DFT results

DFT (r2SCAN) predicts that Pd5Cd (C2/m) has a volumetric mass density of 11.45 g/cm3, a formation energy with respect to competing phases of 27 meV/atom, a cohesive energy of 3.77 eV/atom and a density of states at the Fermi level of 1.07 per eV per atom.
DFT (r2SCAN) gives Mn3Ir2Sb3 (Imm2) a volumetric mass density of 9.33 g/cm3, a formation energy with respect to competing phases of 94 meV/atom, a cohesive energy of 4.24 eV/atom and a density of states at the Fermi level of 0.49 per eV per atom.
r²SCAN+rVV10 predicts that GdW₃(N₃)₂₄ (#143) has a volumetric mass density of 2.55 g/cm3, a formation energy with respect to competing phases of 714 meV/atom and a cohesive energy of 4.38 eV/atom.
DFT (r2SCAN) predicts that Ga4Rh2O9 (P-3c1) has a volumetric mass density of 6.94 g/cm3, a formation energy with respect to competing phases of 54 meV/atom and a cohesive energy of 4.79 eV/atom.
DFT (r2SCAN) predicts that Cu₂GaO₄ (#141) has a volumetric mass density of 6.14 g/cm3, a formation energy with respect to competing phases of 49 meV/atom, a cohesive energy of 4.28 eV/atom and a density of states at the Fermi level of 0.41 per eV per atom.
DFT (r2SCAN) gives Hf₄Zr₂Sn₃N₄ (#25) a volumetric mass density of 10.50 g/cm3, a formation energy with respect to competing phases of 121 meV/atom, a cohesive energy of 6.31 eV/atom and a density of states at the Fermi level of 0.34 per eV per atom.
DFT (r2SCAN) predicts that Gd4Cr4SiO20 (I41/a) has a volumetric mass density of 5.47 g/cm3, a formation energy with respect to competing phases of 17 meV/atom and a cohesive energy of 5.83 eV/atom.
DFT (r2SCAN) gives V₆NiPd (#200) a volumetric mass density of 7.42 g/cm3, a formation energy with respect to competing phases of 15 meV/atom, a cohesive energy of 4.75 eV/atom and a density of states at the Fermi level of 0.94 per eV per atom.
DFT (r2SCAN) predicts that Ti₄Ta₂Ga₃C₄ (#187) has a volumetric mass density of 7.75 g/cm3, a formation energy with respect to competing phases of 16 meV/atom, a cohesive energy of 6.46 eV/atom and a density of states at the Fermi level of 0.41 per eV per atom.
r²SCAN+rVV10 gives Ba₂ScSbO₃ (#129) a volumetric mass density of 5.64 g/cm3, a formation energy with respect to competing phases of 59 meV/atom, a cohesive energy of 5.66 eV/atom and a density of states at the Fermi level of 0.15 per eV per atom.
DFT (r2SCAN) predicts that Y₂Zn₄HfO₄S₅ (#115) has a volumetric mass density of 5.24 g/cm3, a formation energy with respect to competing phases of 74 meV/atom and a cohesive energy of 5.14 eV/atom.
DFT (r2SCAN) gives Ti₄PdZnGa₁₀ (#123) a volumetric mass density of 7.26 g/cm3, a formation energy with respect to competing phases of 23 meV/atom, a cohesive energy of 3.74 eV/atom and a density of states at the Fermi level of 0.29 per eV per atom.
rev-vdW-DF2 predicts that PtBr₂F₂ (#14) has a volumetric mass density of 6.18 g/cm3.
DFT (PBEsol) gives Nb₂Si (#180) a volumetric mass density of 7.40 g/cm3, a formation energy with respect to competing phases of 28 meV/atom and a density of states at the Fermi level of 0.66 per eV per atom.
DFT (r2SCAN) predicts that GdB₂C₂ (#127) has a volumetric mass density of 6.44 g/cm3, a formation energy with respect to competing phases of -68 meV/atom, a cohesive energy of 6.84 eV/atom and a density of states at the Fermi level of 0.18 per eV per atom.
DFT (r2SCAN) predicts that RbIn₈As₇Te₂ (#115) has a volumetric mass density of 5.37 g/cm3, a formation energy with respect to competing phases of 12 meV/atom and a cohesive energy of 2.96 eV/atom.
r²SCAN+rVV10 gives Cs₂K₂Sr₂Ti₃Ta₂O₁₄F₂ (#42) a volumetric mass density of 5.79 g/cm3 and a cohesive energy of 6.18 eV/atom.
DFT (r2SCAN) gives YRh₂P₂ (#139) a volumetric mass density of 7.67 g/cm3, a formation energy with respect to competing phases of 69 meV/atom, a cohesive energy of 5.54 eV/atom and a density of states at the Fermi level of 0.43 per eV per atom.
DFT (r2SCAN) predicts that AgScZrTiTe₆ (#1) has a volumetric mass density of 5.51 g/cm3, a formation energy with respect to competing phases of 54 meV/atom, a cohesive energy of 3.97 eV/atom and a density of states at the Fermi level of 0.05 per eV per atom.
r²SCAN+rVV10 gives Rb2HfTe3 (C2/c) a volumetric mass density of 4.98 g/cm3, a formation energy with respect to competing phases of 11 meV/atom and a cohesive energy of 3.81 eV/atom.
DFT (r2SCAN) predicts that Ni₆CuZnN₂ (#221) has a volumetric mass density of 8.27 g/cm3, a formation energy with respect to competing phases of 0 meV/atom, a cohesive energy of 4.38 eV/atom and a density of states at the Fermi level of 0.79 per eV per atom.
r²SCAN+rVV10 gives LaAsTe (#129) a volumetric mass density of 6.70 g/cm3, a formation energy with respect to competing phases of 89 meV/atom, a cohesive energy of 4.70 eV/atom and a density of states at the Fermi level of 0.28 per eV per atom.
hybrid DFT (HSE06) gives Mg₄W₃TeO₁₆ (#3) a volumetric mass density of 6.53 g/cm3 and a formation energy with respect to competing phases of 4 meV/atom.
DFT (r2SCAN) gives Tl₂Zr₂O₇ (#227) a volumetric mass density of 7.94 g/cm3, a formation energy with respect to competing phases of 195 meV/atom and a cohesive energy of 5.42 eV/atom.
rev-vdW-DF2 gives TaMoN (#129) a volumetric mass density of 13.05 g/cm3, a formation energy with respect to competing phases of 7 meV/atom and a density of states at the Fermi level of 0.25 per eV per atom.
r²SCAN+rVV10 predicts that Ag₃TaTe₄ (#215) has a volumetric mass density of 6.55 g/cm3, a formation energy with respect to competing phases of -5 meV/atom and a cohesive energy of 3.67 eV/atom.
r²SCAN+rVV10 gives PbNbO3F (P21/c) a volumetric mass density of 7.28 g/cm3, a formation energy with respect to competing phases of 19 meV/atom and a cohesive energy of 5.84 eV/atom.
hybrid DFT (HSE06) predicts that BaPbCo2Fe2F12 (Cc) has a volumetric mass density of 4.85 g/cm3 and a formation energy with respect to competing phases of 48 meV/atom.
DFT (r2SCAN) gives MgBe2N2 (P-3m1) a volumetric mass density of 3.08 g/cm3, a formation energy with respect to competing phases of -94 meV/atom and a cohesive energy of 4.98 eV/atom.
DFT (r2SCAN) gives NiPdAlGe2 (P3m1) a volumetric mass density of 7.28 g/cm3, a formation energy with respect to competing phases of 252 meV/atom, a cohesive energy of 4.24 eV/atom and a density of states at the Fermi level of 0.63 per eV per atom.
DFT (PBEsol) gives Bi4Ti9O18 (P-1) a volumetric mass density of 5.22 g/cm3, a formation energy with respect to competing phases of 84 meV/atom and a density of states at the Fermi level of 0.20 per eV per atom.
DFT (r2SCAN) gives Mn₃FeGe₂ (#72) a volumetric mass density of 6.95 g/cm3, a formation energy with respect to competing phases of 8 meV/atom, a cohesive energy of 3.85 eV/atom and a density of states at the Fermi level of 0.70 per eV per atom.